compound & symmetry & functional & remark & result \\
\hline
trigonal Mg3Ag2Zn2P4 & P-3m1, #164 & r²SCAN & - & principal component of the electric field gradient at the silver site 17.8 ×10²¹ V/m²; Ag quadrupolar asymmetry parameter η_Q 0.00; principal component of the electric field gradient at the zinc site -0.57 ×10²¹ V/m²; Zn quadrupolar asymmetry parameter η_Q 0.00; abs(C_Q) for Zn 1.68 MHz; highest nuclear quadrupole resonance frequency of zinc 0.503 MHz \\
tetragonal IrTaO4 & I41md, #109 & HSE & - & calculated band gap 2.5 eV \\
trigonal YbZn2As2 & P-3m1, #164 & r²SCAN & - & solar absorptance of an opaque sample 65 %; T_lum (film thickness 10 nm) 49 %; spectral width of the indefinite-permittivity range 0.00 eV; mean imaginary part of the interband dielectric function from 800 to 2500 nm 7.3 \\
CaCo2AsP & I4mm & HSE & - & max abs(m) in Co atomic spheres 1.24 μ_B \\
hexagonal Ba2NiPdSb2 & P-6m2, #187 & r2SCAN+rVV10 & - & net spin moment 0.1 Bohr magnetons per atom \\
K2LiCaI5 & Cmc21 & r2SCAN+rVV10 & - & volume 38 Å3/atom \\
cubic CaLaZnAl & F-43m, #216 & r²SCAN & - & electron occupation of the 5d subshell per lanthanum atom 2.7; occupied La 5d band centre relative to E_F -1.86 eV; electron occupation of the 4f subshell per lanthanum atom 0.2; occupied La 4f band centre relative to E_F -0.85 eV; electron occupation of the 3d subshell per zinc atom 10; occupied Zn 3d band centre relative to E_F -7.28 eV \\
rhombohedral Rb6PbCl8 & R-3, #148 & r2SCAN+rVV10 & - & principal component of the electric field gradient at the rubidium site 1.71 ×10²¹ V/m²; Rb quadrupolar asymmetry parameter η_Q 0.94; abs(C_Q) for Rb 5.53 MHz; highest nuclear quadrupole resonance frequency of rubidium 3.15 MHz; principal component of the electric field gradient at the lead site 1.88 ×10²¹ V/m²; Pb quadrupolar asymmetry parameter η_Q 0.00 \\
orthorhombic CH6ClNO & Pbcm, #57 & HSE & - & calculated band gap 6.9 eV \\
triclinic C6H14Cl4N2Pd & P-1, #2 & r2SCAN+rVV10 & - & electron occupation of the 2p subshell per carbon atom 2.8; carbon 2p band centre (filled states only, valence band top at zero) -5.93 eV; electron occupation of the 3p subshell per chlorine atom 5.5; chlorine 3p band centre (filled states only, valence band top at zero) -2.17 eV \\
rhombohedral MoPd3 & R-3m, #166 & r²SCAN & - & C_abs/V of a small sphere in water (400–700 nm) 9.8 μm²/μm³; C_abs/V of a small sphere in water (700–1350 nm) 2.6 μm²/μm³ \\
orthorhombic HfZr2N & Immm, #71 & r²SCAN & - & lightness in the CIE L*a*b* color space 78; a* value 1; b* value 4; CIELAB chroma C* 4 \\
monoclinic MgV4O10 & Pm, #6 & r2SCAN+U & - & m_e* (19° from a*) 2.5 m0; electron effective mass at 19° from the c axis 8.8 m0; electron effective mass along [010] 10 m0 \\
Na2AuSn3 & P63/mmc & r²SCAN & - & interband part of Im ε(ω) at a photon energy of 0.5 eV 16; interband part of Im ε(ω) at a photon energy of 0.75 eV 13; interband part of Im ε(ω) at a photon energy of 1 eV 12; interband part of Im ε(ω) at a photon energy of 1.25 eV 16; interband part of Im ε(ω) at a photon energy of 1.5 eV 19; interband part of Im ε(ω) at a photon energy of 2 eV 31 \\
orthorhombic Y4Pd3Ga & Pmm2, #25 & r²SCAN & - & spectral reflectance R(λ) at 450 nm 44 %; spectral reflectance R(λ) at 550 nm 54 %; spectral reflectance R(λ) at 633 nm 54 %; spectral reflectance R(λ) at 650 nm 55 % \\
rhombohedral Nb2Ru3Sn2 & R3m, #160 & r²SCAN & - & energy separation between the two highest valence bands 0.00 eV \\
AgNbO(SeO3)2 & Cmcm & r2SCAN+rVV10 & - & average net Bader charge per Ag atom 0.75 e; average net Bader charge per Nb atom 2.92 e; average net Bader charge per Se atom 2.15 e; average net Bader charge per O atom -1.14 e \\
tetragonal Zr8RhPd3 & P4/mmm, #123 & r²SCAN & - & principal component of the electric field gradient at the rhodium site -3.92 ×10²¹ V/m²; Rh quadrupolar asymmetry parameter η_Q 0.00 \\
monoclinic Mn3In2Br8 & C2/m, #12 & r2SCAN+U+rVV10 & - & electron DOS effective mass 4.1 m0; effective density of states for electrons at T = 300 K 2.1e+20 per cm³; energy distance to the next-lowest conduction band with the same spin orientation 0.01 eV; hole mass 1.5 m0; density-of-states mass m_d* for holes 2.3 m0; valence-band effective DOS at 300 K 8.6e+19 per cm³ \\
monoclinic C3S2Cl4 & P21/c, #14 & r2SCAN+rVV10 shifted to the HSE06 gap & - & calculated absorption onset energy minus bandgap 0.04 eV; direct absorption onset at α = 10 μm⁻¹ 3.22 eV; direct optical absorption coefficient α at λ = 589 nm 0.00 per μm; ideal solar cell efficiency η (thickness L = 0.5 μm, direct absorption) 7.4 % \\
monoclinic Ta3VRu & C2/m, #12 & r²SCAN & - & bandgap calculated with spin–orbit coupling (SOC) 0.00 eV \\
BaAg2F4 & I41/a & r²SCAN & - & elastic constant C16 4.2 GPa \\
trigonal La4Pt2Au3 & P-3m1, #164 & r²SCAN & metallic, and in good metals electrons carry most of the heat & ratio of bulk to shear moduli (K/G) 3.82; longitudinal sound velocity 2.91 km/s; speed of sound (transverse waves) 1.28 km/s; Debye velocity 1.45 km/s; Debye temperature 148 K; minimum lattice thermal conductivity κ_min 0.36 W/m·K \\
LaRu2In2B & P4/mmm & r²SCAN & - & electron occupation of the 5s subshell per indium atom 1.0; occupied In 5s band centre relative to E_F -6.16 eV; electron occupation of the 5p subshell per indium atom 2.0; occupied In 5p band centre relative to E_F -2.69 eV; electron occupation of the 2p subshell per boron atom 2.2; occupied B 2p band centre relative to E_F -3.30 eV \\